Calculated properties

r²SCAN predicts that the (11-20) facet of VMo3Ga2C2 [P3m1, #156] (4.5 Å thick) has a surface energy σ of 2.4 J m⁻².

r2SCAN+SOC gives a neutral Sc vacancy in Sc3Pt2Sn3 [P31m] (24-atom cell, from the pure elements) (remark: doubtful: it includes the strain energy of another functional's geometry) a defect formation enthalpy ΔH_f of 2.6 eV.

LDA gives the (100) facet of Hf2IrSi2 [Immm, #71] (7.5 Å thick) a work function Φ of 4.3 eV.

HSE06 predicts that AgAuIn2Te8 [P-1, #2] has an enthalpy of formation of -0.1 eV atom⁻¹.

TPSS gives SrMg4Ge3 [P4/mmm] an average DOS within approximately ±0.4 eV of the Fermi level of 0.192 states/eV per atom.

r2SCAN+rVV10 predicts that beta-H2CoO2 has a length of lattice vector a of 3.120 Å, a c-axis lattice parameter of 4.511 Å, a crystal density of 4.058 g/cm³, a nearest-neighbor distance averaged over all atoms of 1.192 Å and a mean interlayer spacing ⟨d⟩ of 4.511 Å. As measured, it has a = 3.17 Å (brucite type) and a density of 3.81 g/cm³ (β, C6 type).

optB86b-vdW gives Al4ZrSiO10 [Amm2, #38] (remark: doubtful) a m_e* of 2.34 m₀.

PBEsol predicts that the (100) surface of InAl2As3 [Pmn21] (12.3 Å film) has an EA of 4.2 eV.

r²SCAN predicts that the (010) facet of K2Ni3S4 [Fddd, #70] (9.9 Å thick) has a surface energy σ of 1.0 J m⁻².

HSE06 predicts that a neutral Fe vacancy in FeCo3Al2 [P4/mmm] (24-atom cell, from the pure elements) (remark: doubtful: it includes the strain energy of another functional's geometry) has a defect formation enthalpy ΔH_f of 4.4 eV.

HSEsol predicts that Zn2SnSe4 [P-42m, #111] has an optical absorption threshold at 10 per micron of 2.660 eV, a reflectance at 589 nm of 23.20 %, a 589 nm refractive index of 2.847, a k at 589 nm of 0.173, a 193 nm refractive index of 2.285 and a k at 193 nm of 1.778.

PBEsol predicts that the (11-20) facet of Ni3InBi [P-6m2, #187] (8.5 Å thick) has a work function Φ of 4.4 eV.

TPSS gives a two-dimensional crystal of Sn3Se2S4 an ionisation energy of 6.6 eV.

r²SCAN predicts that Sc5IrIn4 [P4/mmm] has a second-order elastic constant C33 of 122.5 GPa, a second-order elastic constant C44 of 63.83 GPa, a largest local magnetic moment (spin contribution) of 0.476 μB, a polycrystalline Poisson's ratio ν (Hill average) of 0.265, a longitudinal wave velocity of the polycrystalline aggregate of 4.577 km s⁻¹ and a polycrystalline shear wave velocity of 2.590 km s⁻¹.

r²SCAN predicts that the (110) facet of FeSi-type PdAl (10.3 Å thick) has a work function Φ of 4.6 eV.

r²SCAN predicts that Rh3Ru5 [P2/m] has an atomic volume of 14 Å3/atom.

PBEsol gives TlLaInCuCl6 [R3, #146] a crystal density of 4.330 g/cm³, a nearest-neighbor distance averaged over all atoms of 2.646 Å, a length of lattice vector a of 7.330 Å, an In–neighbour distance averaged over the 6 closest atoms of 3.072 Å and a Cu–neighbour distance averaged over the 6 closest atoms of 2.540 Å.

HSE06 predicts that Y3Pt2AuZn3 [P-62m, #189] has an average DOS within approximately ±0.2 eV of the Fermi level of 0.565 states/eV per atom.

LDA predicts that a Ru(Al) center in β1-Cu3Al (sublattice concentration 1/8) has a substitution energy of 2.0 eV.

LAK predicts that CuGa5 [I4/mcm] has an average DOS within approximately ±0.4 eV of the Fermi level of 0.283 states/eV per atom.

r2SCAN+D3(BJ)-ATM predicts that an Au(Cu) center in a sheet of Cu2SnCl6 (sublattice concentration 1/8) has an ionisation energy of 6.0 eV.

SevenNet-0 (machine-learned potential) predicts that Ca2AlGeAs [P2_1/m, #11] has a lowest optical-branch frequency at the BZ center (negative for an imaginary mode) of 61.29 cm^-1.

r²SCAN predicts that the (110) facet of Ti3Zn2Ga [P4/mmm, #123] (4.0 Å thick) has a nearest-neighbor distance averaged over all atoms of 2.636 Å, an extent of the slab's atomic coordinates along the surface normal of 2.218 Å and a smallest interatomic separation of 2.581 Å.

r²SCAN predicts that a (100)-oriented slab of AuCu2In4 (roughly 11 angstroms thick, using the ordered phase's crystallographic axes, outermost indium atoms replaced by tin) has a theoretical band-gap energy of 0.0 eV.

r2SCAN+D3(BJ) predicts that a two-dimensional crystal of In4Se3S [Pm, #6] (2L) has a harmonic mean of the directional hole effective masses of 4.496 m₀.

HSE03 gives the (010) facet of Mg2C3 (magnesium sesquicarbide) [C2/m, #12] (7.0 Å thick) a theoretical band-gap energy of 2.1 eV.

r²SCAN gives the (001) facet of orthorhombic yttrium orthoferrite (5.1 Å thick) an average DOS within approximately ±0.2 eV of the Fermi level of 0.293 states/eV per atom, a spin polarisation near the Fermi level of -46.65 % and a largest local magnetic moment (spin contribution) of 3.215 μB.

WC gives a W(Sc) center in AlB2-type scandium diboride (sublattice concentration 1/8) (remark: doubtful: it includes the strain energy of another functional's geometry) a substitution energy of 0.1 eV.

r²SCAN predicts that PdP2S6 [C2, #5] has a theoretical band-gap energy of 0.8 eV.

vdW-DF-C09 predicts that the (10-10) surface of LiIO3 [P63] (18.7 Å film) has an ionisation energy of 6.3 eV.

mBEEF predicts that a sheet of CdSn2S3 [Imm2] (1 layer) has an ionisation energy of 4.9 eV.

r2SCAN+D3(BJ)-ATM predicts that a neutral V(As) center (site 1 of 3) in La2AgCu3As4 [P-4m2, #115] (30-site supercell) has an average DOS within approximately ±0.4 eV of the Fermi level of 0.204 states/eV per atom.